{"compound": "tetragonal HfP2S8", "space_group": "P-4n2", "method": "r2SCAN+rVV10", "Pugh's ratio B/G": 2.52, "longitudinal wave speed cL [km/s]": 3.05, "transverse wave speed cT [km/s]": 1.55, "Debye-averaged speed of sound [km/s]": 1.74, "Debye temperature (ΘD) [K]": 177, "κL,min [W/(m·K)]": 0.40}
{"compound": "monoclinic K2SrCeSe4", "space_group": "P2/m", "method": "r2SCAN+rVV10", "conduction-band effective mass along b [mₑ]": 9.4}
{"compound": "monoclinic TaNbRh2Sn2", "space_group": "Pm", "method": "r2SCAN meta-GGA", "shear modulus G [GPa]": 73.4, "tensile modulus [GPa]": 193, "Poisson's ratio ν": 0.32, "volumetric mass density [g/cm^3]": 10.2, "B [GPa]": 175, "Ranganathan–Ostoja-Starzewski anisotropy index": 0.02}
{"compound": "tetragonal ScPt6Al", "space_group": "P4/mmm", "method": "r2SCAN meta-GGA", "formation enthalpy [eV per atom]": -0.93}